Relaxed structures from a DFT study of interstitial H in amorphous In-Ga-Zn oxide (In:Ga:Zn = 1:2:1)

They can include metastable forms and reference structures, such as a clean host or a free molecule. Learned potentials proposed many of the starting structures, and made any amorphous part.

A periodic cell (Ga36HIn18O99Zn18, charge +1), relaxed in r2SCAN:
172
Lattice="12.8828 0 0 0 12.8828 0 0 0 12.8828" pbc="T T T"
O 11.25 0.089 0.038
O 0.069 10.569 0.023
O 3.295 2.552 0.549
O 3.607 5.433 0.537
Ga 1.162 9.21 0.658
O 12.687 5.223 0.814
Zn 4.786 1.26 0.896
In 1.654 6.284 1.022
O 9.553 6.641 1.037
In 8.224 10.377 0.981
Ga 4.568 7.056 1.051
O 10.266 10.109 1.158
O 8.816 2.018 1.348
Ga 9.326 3.847 1.315
O 6.397 6.581 1.314
In 10.975 8.112 1.281
Ga 5.121 10.939 1.441
Ga 2.306 11.984 1.372
Zn 12.227 1.058 1.489
Ga 6.211 4.682 1.534
O 2.428 10.168 1.548
O 4.064 12.438 1.703
O 0.231 8.082 1.796
O 6.809 11.661 1.82
O 3.107 7.468 2.057
O 1.039 0.137 2.155
O 7.854 4.461 2.232
Zn 3.25 3.805 2.312
Zn 8.152 6.935 2.323
O 5.182 9.352 2.34
O 5.898 1.692 2.44
Ga 12.51 4.455 2.536
O 10.62 3.979 2.61
Ga 7.698 1.587 2.749
O 1.667 4.917 2.671
O 8.049 9.017 2.732
H 7.064 11.938 2.737
O 12.815 2.619 2.795
O 4.95 4.673 2.899
Zn 3.314 9.107 3.008
O 11.071 0.525 3.078
Ga 1.357 1.599 3.372
O 11.071 8.108 3.424
O 2.993 2.336 3.55
Ga 12.847 8.591 3.597
O 8.064 12.868 3.74
Ga 6.418 8.986 3.771
Zn 12.58 11.953 3.841
Zn 4.618 1.302 3.908
O 10.767 10.902 3.931
In 10.73 2.385 3.986
O 8.797 6.408 4.044
O 0.597 10.259 3.972
O 12.341 5.507 4.065
O 8.462 2.558 4.194
Ga 9.829 12.406 4.157
Zn 8.264 4.491 4.287
Ga 5.161 5.665 4.437
O 5.373 7.514 4.385
In 9.596 9.25 4.477
In 1.519 5.771 4.569
Zn 10.701 6.287 4.57
O 3.508 12.652 4.629
O 6.04 10.635 4.707
O 0.631 0.643 4.771
O 1.145 7.78 4.786
O 3.441 9.599 4.872
Ga 4.37 11.175 5.305
O 6.632 5.07 5.395
O 3.532 5.81 5.429
O 7.649 8.725 5.35
O 9.975 0.712 5.61
O 5.643 1.717 5.63
O 1.351 4.059 5.749
Ga 2.07 0.217 5.83
In 7.82 1.095 5.766
In 1.469 9.637 5.849
O 11.33 2.956 5.866
O 10.24 7.796 5.996
O 9.126 10.876 6.025
O 9.361 4.97 6.106
In 8.188 6.75 6.094
In 4.091 7.845 6.103
Ga 7.293 10.577 6.12
Zn 6.391 3.507 6.577
O 1.453 11.589 6.589
In 3.041 3.639 6.789
Ga 12.833 3.57 6.774
O 7.005 12.367 6.789
Ga 11.277 1.214 6.934
O 2.971 1.5 6.86
Ga 4.71 0.799 6.975
O 4.401 11.809 7.045
O 12.645 9.398 7.108
O 7.871 2.544 7.312
O 0.183 1.791 7.385
Ga 10.024 3.93 7.432
Ga 11.063 8.526 7.438
O 2.908 9.025 7.387
O 11.384 12.312 7.493
O 4.837 3.885 7.599
O 5.355 7.096 7.554
O 6.641 9.889 7.72
Ga 9.758 11.439 7.678
O 11.841 4.746 7.799
In 0.085 11.212 8.126
O 10.37 2.234 8.192
O 8.016 7.091 8.213
Ga 6.552 8.22 8.369
O 10.22 9.831 8.506
O 1.857 3.836 8.567
Zn 5.176 5.432 8.632
In 6.035 11.737 8.598
O 5.264 0.912 8.769
O 11.103 7.39 8.918
Ga 3.145 10.088 8.866
O 8.852 12.482 8.907
In 8.592 1.677 9.123
In 1.015 1.881 9.243
O 9.351 4.448 9.162
Ga 12.026 5.857 9.244
O 1.811 11.289 9.272
Ga 8.251 5.843 9.571
O 0.897 6.429 9.68
Ga 2.223 5.094 9.841
O 4.473 10.925 9.826
O 6.628 5.032 9.909
O 3.803 6.018 9.906
O 5.895 8.451 10.072
O 12.764 0.077 10.199
Ga 4.364 1.572 10.219
O 2.887 8.726 10.194
O 0.076 9.452 10.233
O 12.364 2.812 10.364
In 10.904 8.914 10.397
O 6.97 11.384 10.448
O 2.563 1.352 10.454
Zn 10.33 3.561 10.623
Ga 4.285 7.625 10.642
Ga 1.203 8.048 10.554
Zn 8.928 11.597 10.647
O 7.271 2.015 10.725
O 4.549 3.351 10.662
O 11.468 5.282 10.91
O 10.011 1.636 11.046
Ga 6.387 3.601 11.032
In 0.836 11.35 11.096
O 8.564 6.631 11.198
O 10.545 10.782 11.181
Ga 11.817 1.186 11.326
Ga 6.176 9.908 11.274
O 2.003 4.361 11.524
Zn 3.937 11.849 11.467
Zn 6.839 0.196 11.639
O 4.982 0.668 11.803
In 12.866 4.025 12.027
O 11.145 7.738 12.089
Ga 10.109 6.122 12.157
Ga 3.782 3.978 12.287
Zn 7.102 7.31 12.338
O 5.047 7.648 12.28
O 7.549 9.209 12.323
Zn 1.999 1.475 12.355
O 1.542 7.819 12.374
O 2.247 12.313 12.387
O 9.795 4.259 12.498
O 5.041 10.653 12.522
O 8.364 12.231 12.511
O 0.13 1.983 12.73
Zn 9.372 0.956 12.781
O 5.832 3.916 12.799
Ga 11.169 11.141 12.864

A periodic cell (Ga36HIn18O99Zn18, charge +1), relaxed in HSE06:
172
Lattice="12.8828 0 0 0 12.8828 0 0 0 12.8828" pbc="T T T"
O 0.06 10.577 0.013
O 11.234 0.094 0.057
O 3.288 2.536 0.54
O 3.587 5.408 0.537
Ga 1.142 9.216 0.652
O 12.724 5.21 0.826
Zn 4.779 1.258 0.885
In 1.659 6.29 1.043
O 9.559 6.661 1.048
Ga 4.566 7.005 1.03
In 8.228 10.364 0.984
O 10.26 10.121 1.157
Ga 9.334 3.84 1.329
O 6.397 6.569 1.312
In 10.963 8.133 1.276
Ga 2.308 11.972 1.343
O 8.822 2.017 1.36
Ga 5.146 10.95 1.427
Zn 12.233 1.062 1.496
Ga 6.224 4.672 1.529
O 2.403 10.163 1.549
O 4.065 12.425 1.658
O 0.207 8.099 1.79
O 6.836 11.655 1.817
O 3.13 7.46 2.042
O 1.061 0.151 2.119
O 7.861 4.456 2.234
Zn 3.256 3.817 2.321
Zn 8.161 6.93 2.341
O 5.909 1.688 2.425
O 5.197 9.394 2.36
Ga 12.531 4.45 2.544
O 10.64 3.967 2.607
O 1.679 4.934 2.691
O 8.055 9.012 2.736
H 7.091 11.949 2.725
Ga 7.7 1.598 2.76
O 12.835 2.62 2.795
O 4.96 4.689 2.889
Zn 3.339 9.106 2.982
O 11.079 0.546 3.104
Ga 1.371 1.589 3.347
O 11.062 8.136 3.418
O 2.998 2.333 3.538
Ga 12.839 8.604 3.587
O 8.063 12.878 3.74
Ga 6.438 8.997 3.777
Zn 4.631 1.314 3.903
O 10.744 10.923 3.942
Zn 12.574 11.953 3.864
In 10.726 2.4 3.988
O 0.582 10.259 3.983
O 12.353 5.506 4.065
O 8.816 6.391 4.061
O 8.47 2.556 4.203
Ga 9.826 12.435 4.155
Zn 8.253 4.489 4.312
Ga 5.165 5.684 4.427
O 5.41 7.529 4.394
Zn 10.725 6.331 4.526
In 9.604 9.27 4.496
In 1.525 5.785 4.578
O 3.543 12.63 4.586
O 6.071 10.627 4.729
O 0.669 0.629 4.75
O 1.122 7.782 4.773
O 3.456 9.588 4.862
Ga 4.392 11.16 5.281
O 6.62 5.07 5.388
O 3.533 5.87 5.389
O 7.685 8.722 5.359
O 9.96 0.713 5.625
O 5.661 1.699 5.619
Ga 2.118 0.189 5.778
In 7.82 1.083 5.784
O 1.356 4.119 5.806
In 1.488 9.616 5.829
O 11.344 2.951 5.853
O 10.266 7.807 5.999
In 8.232 6.762 6.101
In 4.107 7.848 6.096
Ga 7.311 10.574 6.145
O 9.137 10.866 6.059
O 9.322 4.957 6.152
O 1.49 11.573 6.545
Zn 6.378 3.503 6.563
O 2.989 1.482 6.808
In 3.007 3.59 6.832
Ga 12.819 3.585 6.776
O 7.023 12.357 6.822
Ga 11.266 1.242 6.936
Ga 4.726 0.796 6.962
O 4.412 11.818 7.005
O 12.666 9.406 7.093
O 7.816 2.501 7.335
O 0.168 1.821 7.408
Ga 11.091 8.535 7.442
O 2.91 9.018 7.37
Ga 10.028 3.966 7.477
O 11.401 12.338 7.484
O 4.811 3.902 7.56
O 5.329 7.11 7.573
O 6.623 9.877 7.717
Ga 9.782 11.45 7.692
O 11.835 4.753 7.817
In 0.104 11.237 8.043
O 10.344 2.256 8.18
O 8 7.084 8.215
Ga 6.543 8.215 8.371
O 10.265 9.845 8.509
O 1.854 3.816 8.599
Zn 5.159 5.427 8.621
In 5.982 11.712 8.582
O 5.227 0.893 8.765
O 11.129 7.405 8.921
Ga 3.104 10.057 8.867
O 8.906 12.498 8.925
In 8.586 1.671 9.117
O 9.35 4.464 9.191
In 0.966 1.897 9.274
Ga 12.021 5.862 9.266
O 1.759 11.254 9.25
Ga 8.227 5.841 9.579
O 0.896 6.414 9.7
O 4.425 10.923 9.797
O 6.616 5.011 9.893
Ga 2.223 5.086 9.853
O 3.798 6.009 9.91
O 5.893 8.459 10.077
O 12.755 0.104 10.234
Ga 4.334 1.559 10.213
O 2.883 8.697 10.189
O 0.091 9.424 10.284
O 2.535 1.355 10.44
O 12.337 2.832 10.388
In 10.932 8.924 10.398
O 6.956 11.375 10.411
Ga 4.292 7.616 10.633
Ga 1.209 8.024 10.579
Zn 8.927 11.597 10.647
O 7.267 2.016 10.709
O 4.538 3.33 10.668
Zn 10.312 3.575 10.661
O 11.47 5.299 10.933
Ga 6.369 3.59 11.023
O 10 1.647 11.063
In 0.803 11.349 11.074
O 8.539 6.606 11.211
O 10.54 10.772 11.191
Ga 6.2 9.907 11.272
Ga 11.797 1.201 11.353
O 1.996 4.345 11.524
Zn 3.938 11.826 11.466
Zn 6.825 0.193 11.59
O 4.968 0.655 11.782
In 12.867 4.034 12.036
O 11.107 7.755 12.092
Ga 10.092 6.135 12.167
Zn 1.983 1.457 12.347
Ga 3.769 3.957 12.287
Zn 7.093 7.31 12.347
O 5.044 7.613 12.271
O 7.553 9.208 12.331
O 1.542 7.812 12.396
O 2.233 12.284 12.359
O 9.801 4.276 12.523
O 5.059 10.639 12.512
O 8.341 12.227 12.49
O 0.118 1.994 12.729
Zn 9.351 0.943 12.787
O 5.83 3.919 12.792
Ga 11.165 11.149 12.863

A periodic cell (Ga36HIn18O99Zn18, charge +1), relaxed in r2SCAN:
172
Lattice="12.8828 0 0 0 12.8828 0 0 0 12.8828" pbc="T T T"
O 0.251 2.027 0.011
O 11.471 0.014 0.142
O 3.668 5.597 0.327
O 3.376 2.637 0.597
Ga 1.234 9.188 0.638
Zn 4.877 1.337 0.919
O 12.708 5.227 0.873
O 9.405 6.793 0.892
Ga 4.603 7.177 0.86
In 1.716 6.299 1.016
O 6.394 6.646 1.154
In 11.034 8.064 1.241
O 10.311 10.069 1.177
O 8.723 2.101 1.329
In 8.263 10.292 1.257
O 7.015 11.909 1.351
Ga 9.365 3.87 1.459
Ga 6.224 4.771 1.504
Ga 5.316 11.158 1.542
Ga 2.377 12.003 1.459
Zn 12.237 0.984 1.633
O 2.435 10.188 1.567
O 0.298 8.049 1.776
O 4.11 12.536 1.841
O 3.204 7.509 1.994
O 7.882 4.665 2.243
O 1.092 0.111 2.285
Zn 3.273 3.745 2.376
Zn 8.155 6.872 2.383
O 5.312 9.559 2.409
O 5.934 1.68 2.506
Ga 12.545 4.423 2.592
Ga 7.73 1.384 2.712
O 1.726 4.915 2.674
O 10.632 3.978 2.77
O 4.946 4.717 2.837
O 12.815 2.586 2.907
O 8.068 8.966 2.861
Zn 3.426 9.147 2.934
O 11.126 0.43 3.276
O 11.095 8.013 3.374
Ga 1.377 1.577 3.491
O 3.017 2.313 3.638
Ga 12.862 8.534 3.577
Zn 4.629 1.229 3.931
Ga 6.431 9.031 3.869
Zn 12.61 11.938 3.923
O 8.115 12.813 3.853
O 0.561 10.217 3.981
In 10.744 2.325 4.107
O 8.485 2.522 4.13
O 8.817 6.464 4.088
O 10.741 10.802 4.069
O 12.386 5.433 4.151
Zn 8.273 4.465 4.282
Ga 5.149 5.705 4.38
O 5.406 7.543 4.357
Ga 9.835 12.309 4.392
In 9.61 9.13 4.49
In 1.552 5.703 4.625
Zn 10.717 6.185 4.663
O 1.117 7.717 4.799
O 3.392 9.562 4.82
O 5.978 10.626 4.84
O 3.56 12.64 4.815
O 0.687 0.647 4.911
O 6.627 5.09 5.333
O 3.553 5.865 5.385
O 7.665 8.784 5.445
Ga 4.288 11.075 5.421
In 7.764 1.093 5.688
O 5.585 1.746 5.67
O 9.979 0.738 5.754
O 1.423 3.966 5.828
In 1.416 9.572 5.846
Ga 2.094 0.159 5.99
O 11.32 2.944 6.014
O 9.395 4.98 6.011
O 10.238 7.751 6.019
In 8.121 6.747 6.086
In 4.07 7.858 6.072
O 9.028 11.082 6.092
Ga 7.242 10.641 6.192
Zn 6.292 3.518 6.469
O 1.356 11.516 6.613
O 6.703 12.49 6.816
In 3.078 3.43 6.91
Ga 0.014 3.519 6.882
Ga 4.901 0.575 7.042
Ga 11.262 1.173 7.109
O 3.082 1.318 7.106
O 12.584 9.332 7.101
O 7.881 2.637 7.154
O 4.27 11.576 7.227
Ga 9.989 3.882 7.32
O 2.905 9.052 7.347
O 0.166 1.741 7.519
O 5.458 7.186 7.452
Ga 11 8.499 7.475
O 4.854 3.978 7.61
O 11.326 12.293 7.742
Ga 9.691 11.432 7.781
O 11.865 4.688 7.86
O 6.807 9.975 7.851
O 8.087 7.158 8.172
In 0.037 11.069 8.208
O 10.242 2.195 8.317
Ga 6.614 8.27 8.396
O 10.16 9.807 8.547
O 1.86 3.762 8.63
Zn 5.165 5.58 8.566
Ga 3.248 10.377 8.645
O 5.533 0.933 8.87
In 6.243 11.702 8.903
O 8.568 12.455 8.908
In 8.239 1.692 8.958
O 9.367 4.474 9.02
O 11.084 7.37 8.954
Ga 12.079 5.881 9.229
O 1.814 11.401 9.241
In 1.143 1.722 9.329
Ga 8.34 5.885 9.493
O 0.929 6.459 9.649
Ga 2.221 5.087 9.854
O 6.631 5.272 9.855
O 3.779 6.066 9.884
O 4.467 11.079 9.856
Zn 10.682 3.348 10.014
O 2.866 8.879 10.039
O 5.891 8.378 10.063
O 0.048 9.501 10.125
O 12.851 0.077 10.348
Ga 4.553 1.567 10.32
O 12.518 2.713 10.446
O 2.739 1.322 10.541
Ga 4.195 7.73 10.548
Ga 1.247 8.128 10.465
In 10.911 8.861 10.458
O 7.567 2.51 10.745
O 4.61 3.392 10.657
O 7.022 10.981 10.704
Zn 8.879 11.507 10.685
O 11.513 5.136 10.828
Ga 6.391 3.883 10.994
O 10.238 1.662 11.133
O 8.812 6.605 11.102
In 0.953 11.325 11.124
H 9.725 0.804 11.177
O 10.481 10.702 11.247
O 2.007 4.344 11.535
Zn 3.945 11.906 11.5
Ga 11.999 1.14 11.587
Ga 6.073 9.568 11.587
O 5.146 0.7 11.896
O 8.536 0.001 11.988
In 12.866 4.004 12.09
Ga 10.276 5.964 12.096
O 11.301 7.598 12.09
O 4.764 8.168 12.236
Zn 6.712 12.389 12.22
Ga 3.799 4.024 12.27
O 1.574 7.834 12.298
Zn 2.093 1.502 12.429
Zn 8.523 1.894 12.352
O 2.288 12.347 12.481
Zn 7.755 7.236 12.596
O 7.555 9.112 12.607
O 5.128 10.847 12.607
O 9.963 4.212 12.673
O 5.895 3.964 12.793
O 0.084 10.453 12.825
Ga 11.206 11.13 12.88

A periodic cell (Ga36HIn18O99Zn18, charge +1), relaxed in HSE06:
172
Lattice="12.8828 0 0 0 12.8828 0 0 0 12.8828" pbc="T T T"
O 0.24 2.025 0.003
Ga 11.196 11.129 0.002
O 11.455 0.011 0.154
O 3.645 5.565 0.341
O 3.371 2.622 0.589
Ga 1.211 9.189 0.634
Ga 4.595 7.139 0.838
Zn 4.86 1.319 0.921
O 12.743 5.206 0.881
O 9.401 6.802 0.899
In 1.715 6.303 1.032
O 6.385 6.634 1.16
In 11.018 8.073 1.238
O 10.297 10.066 1.174
O 8.71 2.12 1.335
In 8.255 10.244 1.255
O 7.024 11.86 1.301
Ga 2.374 11.988 1.436
Ga 9.377 3.876 1.476
Ga 6.231 4.765 1.504
Ga 5.32 11.141 1.511
Zn 12.238 0.982 1.638
O 2.405 10.179 1.573
O 0.276 8.054 1.771
O 4.109 12.509 1.799
O 3.211 7.506 1.971
O 7.887 4.667 2.248
O 1.102 0.11 2.263
Zn 3.281 3.757 2.381
Zn 8.165 6.858 2.396
O 5.324 9.579 2.43
O 5.938 1.664 2.498
Ga 12.566 4.414 2.601
Ga 7.733 1.422 2.735
O 1.737 4.93 2.691
O 10.652 3.959 2.774
O 4.964 4.718 2.845
O 12.834 2.583 2.905
O 8.07 8.955 2.87
Zn 3.442 9.143 2.914
O 11.132 0.448 3.299
O 11.085 8.024 3.368
Ga 1.39 1.566 3.471
O 3.023 2.305 3.616
Ga 12.851 8.533 3.572
Zn 4.639 1.241 3.941
Ga 6.443 9.034 3.88
Zn 12.612 11.94 3.935
O 8.117 12.842 3.86
O 0.536 10.209 3.997
In 10.748 2.334 4.123
O 8.494 2.532 4.149
O 12.398 5.432 4.149
O 8.831 6.45 4.101
O 10.714 10.815 4.066
Zn 8.268 4.469 4.306
Ga 5.162 5.714 4.385
O 5.437 7.547 4.37
Ga 9.83 12.329 4.395
In 9.619 9.138 4.491
In 1.556 5.713 4.632
Zn 10.735 6.196 4.664
O 1.096 7.715 4.794
O 3.398 9.55 4.81
O 3.578 12.617 4.782
O 0.719 0.638 4.897
O 5.993 10.608 4.864
O 6.628 5.091 5.347
O 3.554 5.913 5.349
Ga 4.297 11.061 5.407
O 7.7 8.788 5.451
In 7.768 1.085 5.708
O 5.598 1.723 5.668
O 9.983 0.754 5.761
In 1.423 9.557 5.834
O 1.443 4.005 5.865
Ga 2.128 0.136 5.955
O 11.343 2.955 6.015
O 9.406 4.987 6.036
O 10.26 7.771 6.02
In 8.159 6.756 6.089
In 4.075 7.864 6.061
O 9.031 11.108 6.103
Ga 7.256 10.645 6.207
Zn 6.282 3.504 6.474
O 1.378 11.505 6.585
O 6.706 12.482 6.832
In 3.059 3.389 6.944
Ga 0.029 3.53 6.891
Ga 4.912 0.558 7.04
Ga 11.261 1.199 7.116
O 3.098 1.302 7.065
O 12.602 9.343 7.106
O 7.834 2.588 7.185
O 4.265 11.572 7.202
Ga 10.053 3.934 7.347
O 2.906 9.053 7.328
O 0.165 1.761 7.538
O 5.432 7.215 7.462
Ga 11.02 8.514 7.481
O 4.823 4.004 7.567
O 11.34 12.316 7.738
Ga 9.707 11.448 7.781
O 11.883 4.711 7.863
O 6.829 9.981 7.862
O 8.07 7.148 8.166
In 0.051 11.095 8.156
O 10.246 2.232 8.312
Ga 6.612 8.276 8.386
Zn 5.149 5.587 8.542
O 10.189 9.827 8.543
O 1.85 3.753 8.644
Ga 3.233 10.37 8.63
O 5.495 0.904 8.874
In 6.228 11.695 8.903
O 8.589 12.47 8.902
In 8.274 1.692 8.971
O 9.395 4.51 9.028
O 11.098 7.391 8.963
Ga 12.072 5.892 9.25
O 1.787 11.376 9.231
In 1.104 1.743 9.361
Ga 8.319 5.882 9.492
O 0.925 6.456 9.663
O 6.615 5.258 9.826
O 4.45 11.076 9.828
Ga 2.216 5.087 9.855
O 3.772 6.059 9.877
O 5.89 8.389 10.049
O 2.868 8.858 10.026
Zn 10.655 3.364 10.06
O 0.06 9.489 10.151
Ga 4.532 1.546 10.321
O 12.85 0.093 10.37
O 2.718 1.327 10.531
O 12.495 2.726 10.465
Ga 4.204 7.721 10.526
Ga 1.257 8.121 10.476
In 10.937 8.882 10.459
O 7.58 2.545 10.725
O 4.605 3.367 10.667
O 7.012 10.993 10.704
Zn 8.876 11.529 10.674
O 11.521 5.149 10.849
Ga 6.374 3.886 10.98
O 10.231 1.657 11.13
O 8.776 6.561 11.117
In 0.928 11.326 11.108
H 9.669 0.824 11.247
O 10.456 10.692 11.264
O 2.003 4.33 11.524
Zn 3.95 11.878 11.496
Ga 11.974 1.14 11.601
Ga 6.08 9.554 11.577
O 8.526 0.058 11.935
O 5.139 0.676 11.888
In 12.875 4.004 12.097
Ga 10.259 5.97 12.097
O 11.261 7.612 12.091
O 4.79 8.111 12.214
Zn 6.723 12.385 12.207
Ga 3.786 4.005 12.268
O 1.566 7.832 12.31
Zn 2.08 1.482 12.423
Zn 8.501 1.943 12.355
O 2.278 12.319 12.458
Zn 7.737 7.222 12.605
O 7.557 9.099 12.592
O 5.101 10.791 12.593
O 9.963 4.224 12.691
O 5.899 3.982 12.783
O 0.073 10.457 12.814
